With r²SCAN+rVV10, we obtain for one Se atom on free-standing graphene with a Stone-Wales defect (at the transition state for passing through) (remark: bonds of the sheet break open; the atom heals the defect) a net spin moment of 0.00 μB.

Calculations on interstitial N near the interface of SiO2 on Si3N4 (1.1 Å into the amorphous SiO2 from interface 2, bonded to 1 N + 1 Si at charge +1, bonded to 3 Si at charge -3) with hybrid DFT (HSE06) (remark: one site in one model) yield a net spin moment (charge state -1) of 0.00 μB, a length of the N atom's shortest bond, to O (charge state -1) of 1.420 Å and an intrinsic atomic orbital (IAO) charge of the N atom (charge state -1) of -0.68 e.

With hybrid DFT (HSE06), we obtain for near-interface oxygen vacancy in a-Y2O3/a-SiO2 (4.3 Å from interface 1 in a-Y2O3, coordinated by 3 Y) (remark: one site in one model) a net spin moment (charge state 0) of 0.00 μB and a shortest distance across the vacancy, Y-Y (charge state 0) of 3.34 Å.

Calculations on an O vacancy with 2 N in place of 2 O beside it near the interface of amorphous HfO2 on monolayer WS2 (distance from interface 1 into the amorphous HfO2: 1.1 Å) with HSE06+D3(BJ) (remark: one site in one model; involves a charge at which two N have bonded as N2 or its anion; the defect moves or rebonds away from this site) yield a net spin moment (charge state +6) of 0.00 μB.

Calculations on one P atom on free-standing monolayer 1H-WSe2 with two Se vacancies, one in each face and as close as they can be (permeation TS) with RPBE-D3(0) on r²SCAN+rVV10 geometries (remark: bonds of the sheet break open) yield a net spin moment of 1 μB.

With hybrid DFT (HSE06), we obtain for an Se-for-N substitution at a dangling-bond N back-bonded to two Si, near the Si3N4/Al0.25Ga0.75N interface on the polar faces (3.3 Å inside a-Si3N4, from interface 1, the metal face (0001) of Al0.25Ga0.75N against Si3N4) (remark: one site in one model) a net spin moment (charge state +2) of 0.00 μB, a length of the Se atom's shortest bond, to Si (charge state +2) of 2.222 Å and an intrinsic atomic orbital (IAO) charge of the Se atom (charge state +2) of -0.32 e.

With hybrid DFT (HSE06), we obtain for a Si dangling bond (backed by three N) with the Si replaced by Sb, near the interface of Si3N4 on the polar faces of GaN (depth 1.0 Å in a-Si3N4 from interface 2 with the N face (000-1) of GaN) (remark: one site in one model) a net spin moment (charge state -2) of 0.00 μB, a length of the Sb atom's shortest bond, to N (charge state -2) of 2.128 Å and an intrinsic atomic orbital (IAO) charge of the Sb atom (charge state -2) of 0.51 e.

With hybrid DFT (HSE06), we obtain for a normal Si–Si bond plus one extra F atom near the interface of SiO2 with Si0.75Ge0.25(001) pseudomorphically strained to Si (at a depth of 1.6 Å in the Si0.75Ge0.25 from interface 1) (remark: one site in one model; its depth differs with its charge) a net spin moment (charge state 0) of 1 μB, a length of the F atom's shortest bond, to Si (charge state 0) of 1.636 Å, an intrinsic atomic orbital (IAO) charge of the F atom (charge state 0) of -0.55 e and a largest Hirshfeld spin of one atom, on Ge (charge state 0) of 0.27 μB.

With hybrid DFT (HSE06), we obtain for interstitial Si near the interface of SiO2 on Si(001) (model 3) (5.4 Å into the Si from interface 1, bonded to 4 Si at charge +2, bonded to 4 Si at charge -1) (remark: one site in one model; the defect moves or rebonds away from this site) a net spin moment (charge state -1) of 1 μB, a length of the Si atom's shortest bond, to Si (charge state -1) of 2.292 Å, an intrinsic atomic orbital (IAO) charge of the Si atom (charge state -1) of -0.16 e and a largest Hirshfeld spin of one atom, on Si (charge state -1) of 0.18 μB.

With hybrid DFT (HSE06), we obtain for defect complex of an oxygen vacancy and an added nitrogen atom near the a-HfO2/a-SiO2 heterointerface (distance from interface 1 into the amorphous HfO2: 2.0 Å) (remark: one site in one model; the passivant doesn't stay bonded at the defect) a net spin moment (charge state +4) of 1 μB, a length of the N atom's shortest bond, to O (charge state +4) of 1.154 Å, an intrinsic atomic orbital (IAO) charge of the N atom (charge state +4) of 0.17 e and a largest Hirshfeld spin of one atom, on N (charge state +4) of 0.58 μB.

With hybrid DFT (HSE06), we obtain for a regular As-As bond with added H near the interface of Al2O3 on As-terminated GaAs(001) (1.0 Å into the GaAs from interface 1, the upper As-terminated (001) face of GaAs against Al2O3) (remark: one site in one model) a net spin moment (charge state -1) of 0.00 μB, a length of the H atom's shortest bond, to As (charge state -1) of 1.522 Å and an intrinsic atomic orbital (IAO) charge of the H atom (charge state -1) of 0.00 e.

Calculations on an in-plane P_Se–P_Se neighbour pair in unsupported monolayer 2H-WSe2 with hybrid DFT (HSE06) (remark: may be a broken-symmetry spin state; such sites, shapes and spins missed their lab check) yield a net spin moment (charge 0) of 0.0 μB.

With hybrid DFT (HSE06), we obtain for an O vacancy near the interface of HfSiO4 on Si(001) (1.2 Å into the amorphous HfSiO4 from interface 2, the lower (001) face of Si against HfSiO4, at a site bonded to 1 Hf + 1 Si) (remark: one site in one model) a net spin moment (charge state 0) of 0.00 μB and a shortest distance across the vacancy, Si-Hf (charge state 0) of 3.11 Å.

With hybrid DFT (HSE06), we obtain for Ga on Hf's site near the interface of amorphous HfO2 on amorphous InGaZn4O7 (6.0 Å into the amorphous HfO2 from interface 2, at a site bonded to 6 O) (remark: one site in one model) a net spin moment (charge state +2) of 1 μB, a length of the Ga atom's shortest bond, to O (charge state +2) of 1.914 Å, an intrinsic atomic orbital (IAO) charge of the Ga atom (charge state +2) of 1.06 e and a largest Hirshfeld spin of one atom, on O (charge state +2) of 0.48 μB.

With hybrid DFT (HSE06), we obtain for V_Ga + 2 H near the Al2O3/GaN(0001) interface (in the GaN, 3.4 Å away from interface 1 with Al2O3, gallium face (0001)) (remark: one site in one model) a net spin moment (charge state +3) of 2 μB and a largest Hirshfeld spin of one atom, on N (charge state +3) of 0.97 μB.

Calculations on oxygen vacancy near the HfO2/GaN(0001) interface (a-HfO2/GaN(000-1) N-face, interface 2, 3.5 Å into the a-HfO2, site bonded to 4 Hf) with hybrid DFT (HSE06) (remark: one site in one model) yield a net spin moment (charge state +2) of 0.00 μB and a shortest distance across the vacancy, Hf-Hf (charge state +2) of 3.20 Å.

Calculations on nitrogen vacancy near the Si2N2O/Si(001) interface (0.4 Å from interface 1 in a-Si2N2O, coordinated by 3 Si) with hybrid DFT (HSE06) (remark: one site in one model) yield a net spin moment (charge state 0) of 1 μB, a shortest distance across the vacancy, Si-Si (charge state 0) of 2.46 Å and a largest Hirshfeld spin of one atom, on Si (charge state 0) of 0.59 μB.

With hybrid DFT (HSE06), we obtain for an N dangling bond (backed by three Ga) with added F near the interface of Al2SiO5 on GaN(0001) (1.2 Å into the GaN from interface 2, the N face, (000-1), of GaN against Al2SiO5) (remark: one site in one model; the passivant doesn't stay bonded at the defect; the defect moves or rebonds away from this site; its depth differs with its charge) a net spin moment (charge state -1) of 1 μB, a length of the F atom's shortest bond, to Al (charge state -1) of 1.713 Å, an intrinsic atomic orbital (IAO) charge of the F atom (charge state -1) of -0.58 e and a largest Hirshfeld spin of one atom, on N (charge state -1) of 0.77 μB.

With hybrid DFT (HSE06), we obtain for the Si vacancy (V_Si) near the SiO2/4H-SiC(1-100) interface (interface 2, site 0.2 Å inside 4H-SiC, with 3 C and 1 O nearest neighbours bonded) (remark: one site in one model) a net spin moment (charge state -2) of 2 μB, a shortest distance across the vacancy, C-C (charge state -2) of 3.27 Å and a largest Hirshfeld spin of one atom, on C (charge state -2) of 0.58 μB.

Calculations on one B atom on free-standing monolayer 1H-MoS2 with two S vacancies, one in each face and as close as they can be (where the atom lands) with RPBE-D3(0) on r²SCAN+rVV10 geometries yield a net spin moment of 1 μB.

With hybrid DFT (HSE06), we obtain for a Si vacancy near the interface of pseudomorphic Si0.5Ge0.5 on Si(001) (4.8 Å into the Si from interface 1, at a site bonded to 4 Si) (remark: one site in one model) a net spin moment (charge state +1) of 1 μB, a shortest distance across the vacancy, Si-Si (charge state +1) of 3.57 Å and a largest Hirshfeld spin of one atom, on Si (charge state +1) of 0.45 μB.

With hybrid DFT (HSE06), we obtain for oxygen interstitial near the heterointerface of an amorphous ZrO2 film on amorphous Al2O3 (inside the amorphous Al2O3 film, 4.9 Å off interface 1, +2 state bonded to 2 aluminum and 1 oxygen, -2 state bonded to 4 aluminum) (remark: one site in one model) a net spin moment (charge state +2) of 0.00 μB, a length of the O atom's shortest bond, to O (charge state +2) of 1.370 Å and an intrinsic atomic orbital (IAO) charge of the O atom (charge state +2) of -0.37 e.

With hybrid DFT (HSE06), we obtain for V_O with NH added near the interface between amorphous Al2O3 and β-Ga2O3(-201) (distance from interface 1 into the amorphous Al2O3: 1.1 Å) (remark: one site in one model; the passivant doesn't stay bonded at the defect) a net spin moment (charge state +6) of 0.00 μB.

With hybrid DFT (HSE06), we obtain for C on O's site with added H near the interface of amorphous SiO2 on amorphous InGaZnO4 (1.7 Å into the amorphous InGaZnO4 from interface 1) (remark: one site in one model; the passivant doesn't stay bonded at the defect; its depth differs with its charge) a net spin moment (charge state +7) of 0.00 μB.